Simulation summary

[r2SCAN shifted to the HSE06 gap] CsKMo3O10 in P-1: direct-transition absorption onset at α = 1 × 10⁴ cm⁻¹ = 4.83 eV, calculated absorption onset relative to the band gap = 0.05 eV, direct-transition absorption onset at α = 10 × 10⁴ cm⁻¹ = 4.96 eV, α_direct at λ = 589 nm = 0.00 per μm, η_max of an ideal 0.5 μm thick solar cell (direct transitions only) = 0.0 %